Computed values

compound & system & theory & remark & average number of cations coordinated to N & average length of the bonds formed by nitrogen [angstrom] & mean Bader charge q$_{B}$ of nitrogen [e] & shortest N–N distance [angstrom] & min. V_O–N spacing [angstrom] & mean per-bond change in bond vector at large distances from the dopants [angstrom] \\
\hline
substrate-free SnO$_{2}$ film (tetragonal rutile, P42/mnm) with (110) orientation and 6 layers of cations & 2×1 surface cell, unpassivated, 2 N substituting O plus 1 O vacancy per 43 Å² cell, dopants in the outermost cation layer & r2SCAN+rVV10 & not checked against measurements & 3 & 2.050 & -1.48 & 3.97 & 2.82 & 0.01 \\